Simulation summary

* amorphous oxide of In and Ga in the atomic ratio 2:1, Ga atom (neighbours O at 1.89, 1.91, 2.02, 2.03, 2.10 and 2.23 Å; nearest metal Ga at 2.99 Å; 2.65 Å from the defect) at interstitial H (charge +1; as a hydroxyl; nearest metals Ga at 2.5 Å, Ga at 2.6 Å, Ga at 2.6 Å, In at 2.8 Å and In at 2.9 Å): HSE06 ΔSCF on r²SCAN geometries (remark: not checked against measurements; a learned potential made the glass; without the cell's charged background, about 0.2 eV higher per unit of positive charge) gallium 2p core-level binding energy minus its mean value in the film without defects 0.28 eV
* orthorhombic ScPtGe (Pnma), crystal structure from r2SCAN, cell edges b, a, c in order of increasing length: r²SCAN + Boltzmann transport with a constant mean free path (remark: not checked against measurements) three-axis average of the transverse orbital MR at a field-mean free path product of 100 T nm 2.2 %, three-axis average of the transverse orbital MR at a field-mean free path product of 1000 T nm 44 %, three-axis-averaged longitudinal orbital magnetoresistance at Bλ = 100 T·nm 1.3 %, three-axis-averaged longitudinal orbital magnetoresistance at Bλ = 1000 T·nm 23 %
* amorphous oxide of In and Zn in the atomic ratio 1:1, O atom (bonded to 3 In; to 3 In and 1 Zn without the defect; 2.95 Å from the defect) at an O vacancy holding two H (charge 0; as two H on metals; the missing O was bonded to 2 In and 1 Zn; nearest metals Zn at 1.9 Å, In at 2.0 Å, In at 2.1 Å, In at 3.1 Å and In at 3.4 Å): DFT-r2SCAN (remark: not checked against measurements; a learned potential made the glass; includes a lasting rearrangement of the glass; with the core hole its sign may differ) initial-state ΔBE(O 1s) vs. the O mean in the defect-free film -0.17 eV, initial-state contribution to the O 1s binding energy shift, referenced to the same atom with no defect present -0.28 eV
* Pca2₁ ZrO2 with 3.12% Sr on cation sites, compensated by vacancies on 1.56% of O sites, σ = 0, Zr31SrO63 SQS (one configuration), homogeneous P reversal through P4_2/nmc: r²SCAN+rVV10 mean anion displacement between the two polarization states, relative to the cations 0.527 Å, mean effective charge of an anion over its switching displacement -1.97 e
* wurtzite Al0.83Sc0.17N alloyed with Lu at 12.5% of the cation sites, zero stress, one Al34Sc8Lu6N48 special quasirandom structure (SQS): DFT-r2SCAN ε_⊥(0) relative to c at fixed strain 9.22, ε_33^S (static) 12.34
* the gas-phase dissociative ionization e⁻ + LaEtCl2 → LaEtCl + Cl⁺ + 2 e⁻: PBE0-D3(BJ)//ωB97X-D3(BJ) (remark: not checked against measurements) thermochemical threshold E_th(0 K) 18.29 eV
* otherwise H-covered Si(001)-2×1, reaction Si3H8(g) → SiH(SiH3)2* + H* (dissociative adsorption) at the two atoms of one dimer (bare Si and bare Si), 2.36 nm² cell: rev-vdW-DF2//r²SCAN+rVV10 (remark: not checked against measurements) energy of adsorption before reaction, with negative values for bound states -0.58 eV, E_rxn (product vs. separated reactants) -2.49 eV
* oxygen vacancy (V_O) close to the interface between amorphous Al2O3 and amorphous InGaZnO4, 3.8 Å deep in the a-InGaZnO4 layer measured from interface 1, bonded to 3 Ga: DFT-HSE06 (remark: one site in one model; one charge is only metastable; the glass itself may hold the carrier; a nearby site is lower; a lower state of another sort isn't counted; not converged with the cell's size; a lower structure may be missing; this method missed its lab check; includes rebonding) 1D configuration coordinate offset ΔQ, charge states +2/0 21.2 amu^½ Å
* AlCl3(ads) on clean Ti(0001), undissociated, 0.84 molecules/nm²: vdW-DF2 (remark: the same calculation in r2SCAN+rVV10 missed its lab check; may include a change of the slab's magnetic state; counts from the monomer, though the vapour can be largely dimers; at best metastable, as a reacted form is lower in r2SCAN+rVV10) E_ads (negative for stable adsorption) -2.79 eV
* CH2F2 adsorbate on a clean RuAl(110) substrate, undissociated, 1.00 molecules/nm²: vdW-DF2 (remark: the same calculation in r2SCAN+rVV10 missed its lab check) E_ads (negative for stable adsorption) -0.21 eV
* gaseous TiCl3(OAc)⁺, doublet, cation of: (acetato)trichlorotitanium: ωB97X-D3(BJ) Hirshfeld charge q(Ti) 0.59 e, min. signed Hirshfeld charge on one Cl atom 0.03 e, Hirshfeld charge of the most positive chlorine atom 0.12 e, Hirshfeld charge on the acetato ligand 0.14 e, Hirshfeld ρ_s(Ti) -0.01, minimum Hirshfeld spin population on any Cl atom 0.00
* isolated neutral C–I diatomic system, interaction energy as a fraction of the bare internuclear repulsion, lowest state identified: scalar-relativistic r²SCAN (remark: not checked against measurements) screening function at an interatomic distance of 1.8 Å -0.000989, screening function at an interatomic distance of 2 Å -0.00137
* amorphous Ga-Zn oxide (Ga:Zn = 1:2), Ga atom (bonded to 5 O at 1.87 to 2.08 Å), defect-free, quenched sample 1: LAK on r²SCAN geometries (remark: such values missed their lab check; a learned potential made the glass) ⁷¹Ga QCC (C_Q) -11.0 MHz
* wurtzite Al0.67Sc0.33N in which Si replaces 8.33% of the cations and C replaces 8.33% of the anions, 0 GPa, Al28Sc16Si4C4N44 quasirandom supercell, single configuration, one polar domain: r²SCAN+rVV10 (remark: not checked against measurements) elastic stiffness C11 316 GPa, elastic stiffness C12 157 GPa, elastic stiffness C13 132 GPa, elastic stiffness C33 212 GPa, elastic stiffness C44 108 GPa
* gas-phase dissociative ionization e⁻ + SiHMe(OEt) → SiH(OEt)⁺ + CH3 + 2 e⁻: PBE0-D3(BJ)//ωB97X-D3(BJ) (remark: not checked against measurements) thermochemical threshold E_th(0 K) 10.53 eV
* amorphous HfO2 with 6.7 OH/nm², reaction O-H* + MoO2Cl2 → O-MoO2Cl* + HCl (first ligand exchange), in-plane supercell area 1.19 nm²: ωB97M-V//r²SCAN+rVV10 (remark: r2SCAN+rVV10 missed its lab check on barriers; one patch of a glass that a learned potential made; other bonds change too; the saddle may be that of another motion) reverse barrier height with respect to the products in their adsorbed state 0.24 eV, overall energy barrier including desorption (largest rise from any state to a later one) 1.32 eV